Calculated properties

gas-phase reaction SnEt → Sn + Et by CCSD(T)//PBE0-D3(BJ) (remark: spin-orbit coupling is treated only roughly) -> bond dissociation enthalpy at 298 K 173.5 kJ/mol
the gas-phase reaction HfCpF3 → HfCpF2 + F by r2SCAN-D4//PBE0-D3(BJ) (remark: not checked against measurements) -> bond dissociation enthalpy at 298 K 647.6 kJ/mol
the gas-phase reaction WF5(NH2) → WF5 + NH2 by ωB97M-V//PBE0-D3(BJ) (remark: not checked against measurements) -> bond dissociation enthalpy at 298 K 318.4 kJ/mol, Gibbs energy of reaction at 298 K and 1 bar 264 kJ/mol, Gibbs energy of reaction at 500 K and 1 bar 228 kJ/mol, Gibbs energy of reaction at 700 K and 1 bar 193 kJ/mol
gas-phase reaction SbMe2(hmds) → SbMe2 + hmds, hmds: bis(trimethylsilyl)amido by PBE0-D3(BJ) (remark: not checked against measurements) -> bond dissociation enthalpy at 298 K 277.5 kJ/mol, reaction entropy at 298 K and 1 bar 219 J/(mol K)
gas-phase reaction ZrCl3(OSiH3) → ZrCl2(OSiH3) + Cl by CCSD(T)//PBE0-D3(BJ) (remark: not checked against measurements) -> bond dissociation enthalpy at 298 K 478.8 kJ/mol
gas-phase reaction W(NtBu)2(OEt)2 → W(NtBu)2(OEt) + OEt by ωB97M-V//PBE0-D3(BJ) (remark: not checked against measurements) -> bond dissociation enthalpy at 298 K 414.7 kJ/mol, Gibbs energy of reaction at 298 K and 1 bar 348 kJ/mol, Gibbs energy of reaction at 500 K and 1 bar 300 kJ/mol, Gibbs energy of reaction at 700 K and 1 bar 252 kJ/mol
the gas-phase reaction MgCl(OiPr) → MgCl + OiPr by ωB97M-V//PBE0-D3(BJ) (remark: not checked against measurements) -> bond dissociation enthalpy at 298 K 399.5 kJ/mol, Gibbs energy of reaction at 298 K and 1 bar 354 kJ/mol, Gibbs energy of reaction at 500 K and 1 bar 321 kJ/mol, Gibbs energy of reaction at 700 K and 1 bar 288 kJ/mol
gas-phase reaction AgCl(OH2) → AgCl + H2O by ωB97M-V//PBE0-D3(BJ) (remark: not checked against measurements) -> bond dissociation enthalpy at 298 K 69.8 kJ/mol, Gibbs energy of reaction at 298 K and 1 bar 34 kJ/mol, Gibbs energy of reaction at 500 K and 1 bar 9 kJ/mol, Gibbs energy of reaction at 700 K and 1 bar -16 kJ/mol
the gas-phase reaction Ge(NH2)2(NMe2)2 → Ge(NH2)(NMe2)2 + NH2 by PBE0-D3(BJ) (remark: not checked against measurements) -> bond dissociation enthalpy at 298 K 345.0 kJ/mol, reaction entropy at 298 K and 1 bar 175 J/(mol K)
gas-phase reaction PCl2(OiPr) → PCl2 + OiPr by PBE0-D3(BJ) (remark: not checked against measurements) -> bond dissociation enthalpy at 298 K 353.0 kJ/mol, reaction entropy at 298 K and 1 bar 192 J/(mol K)
gas-phase reaction CF2Cl2 → CF2Cl + Cl by r2SCAN-D4//PBE0-D3(BJ) -> bond dissociation enthalpy at 298 K 324.8 kJ/mol
gas-phase reaction SiH3(OH) → SiH2(OH) + H by PBE0-D3(BJ) -> bond dissociation enthalpy at 298 K 366.7 kJ/mol, reaction entropy at 298 K and 1 bar 121 J/(mol K)